DFT (LDA) gives neutral C<sub>Si</sub> (4-fold site) in monoclinic GeSi<sub>4</sub>C<sub>4</sub>Sn [Cm] (30-atom cell, μ<sub>i</sub> = μ<sub>i</sub>(pure element)) (remark: doubtful: it includes the strain energy of another functional's geometry) a formation energy of 4.13 eV.
hybrid DFT (HSE06) predicts that neutral Pd<sub>i</sub> in monoclinic RhPd<sub>3</sub>Ge<sub>4</sub> [Pm] (32-atom cell, μ<sub>i</sub> = μ<sub>i</sub>(pure element)) (remark: doubtful: it includes the strain energy of another functional's geometry) has a formation energy of 0.57 eV.
hybrid DFT (HSE06) gives neutral V<sub>Sn</sub> (site 3 of 3) in monoclinic ordered SnS<sub>0.2</sub>Te<sub>0.8</sub> [C2/m] (30-atom cell, μ<sub>i</sub> = μ<sub>i</sub>(pure element)) (remark: doubtful: it includes the strain energy of another functional's geometry) a formation energy of 0.60 eV.
MACE-MPA-0+D3(BJ) (machine-learned potential) gives neutral V<sub>O</sub> (4-fold site) in monoclinic Sr<sub>2</sub>InSbO<sub>6</sub> [C2/m] (30-atom cell, μ<sub>i</sub> = μ<sub>i</sub>(pure element)) a formation energy of 4.11 eV.
DFT (r2SCAN) predicts that neutral V<sub>Al</sub> (next to 5 Al, 8 Cu and 1 Ti) in monoclinic TiCu<sub>7</sub>Al<sub>5</sub> [C2] (26-atom cell, μ<sub>i</sub> = μ<sub>i</sub>(pure element)) has a formation energy of 2.30 eV.
r²SCAN+SOC predicts that a neutral Ba vacancy (site 1 of 2) in Ba2AgCu [R3m] (28-atom cell, from the pure elements) (remark: doubtful: it includes the strain energy of another functional's geometry) has a formation energy of 1.88 eV.
PET-OMAD-S (machine-learned potential) gives a neutral Ge-on-Ga antisite in Y3RuGa3Ge2 [P31m] (27-atom cell, from the pure elements) a formation energy of 0.11 eV.
DFT (PBEsol) gives a neutral Cu vacancy (site 1 of 2) in Cu6InGa [P-6m2] (24-atom cell, from the pure elements) a formation energy of 0.76 eV.
DFT (r2SCAN) predicts that a neutral S vacancy (site 3 of 4) in Ti2Sn2S5Se3 [Cm] (24-atom cell, from the pure elements) has a formation energy of 1.12 eV.
DFT (PBEsol) gives neutral V<sub>Si</sub> (site 8 of 9) in monoclinic ordered Ge<sub>2.5</sub>Si<sub>4.5</sub>C [Pm] (32-atom cell, μ<sub>i</sub> = μ<sub>i</sub>(pure element)) a formation energy of 1.41 eV.
MACE-MPA-0 (machine-learned potential) predicts that neutral As<sub>Al</sub> (site 3 of 5) in orthorhombic ordered In<sub>0.125</sub>Al<sub>0.875</sub>As [Pmm2] (32-atom cell, μ<sub>i</sub> = μ<sub>i</sub>(pure element)) has a formation energy of 1.87 eV.
hybrid DFT (HSE06) gives a neutral Zn interstitial in BaZnIn [C2/m] (24-atom cell, from the pure elements) (remark: doubtful: it includes the strain energy of another functional's geometry) a formation energy of 0.84 eV.
hybrid DFT (HSE06) gives a neutral H interstitial in AuSn2Sb [R-3m] (28-atom cell, from the pure elements) (remark: doubtful: it includes the strain energy of another functional's geometry) a formation energy of 0.85 eV.
DFT (LDA) predicts that neutral V<sub>Se</sub> (6-fold site) in orthorhombic BaCaZnSe<sub>3</sub> [Cmcm] (36-atom cell, μ<sub>i</sub> = μ<sub>i</sub>(pure element)) (remark: doubtful: it includes the strain energy of another functional's geometry) has a formation energy of 4.21 eV.
r²SCAN+D3(BJ)+SOC gives neutral V<sub>S</sub> in hexagonal Ca<sub>3</sub>STe<sub>2</sub> [P6<sub>3</sub>/mmc] (36-atom cell, μ<sub>i</sub> = μ<sub>i</sub>(pure element)) (remark: doubtful: it includes the strain energy of another functional's geometry) a formation energy of 5.55 eV.
rMS-RPBEl predicts that neutral Ir<sub>i</sub> in tetragonal BaIrPdIn<sub>2</sub> [P4/nmm] (30-atom cell, μ<sub>i</sub> = μ<sub>i</sub>(pure element)) (remark: doubtful: it includes the strain energy of another functional's geometry) has a formation energy of 1.24 eV.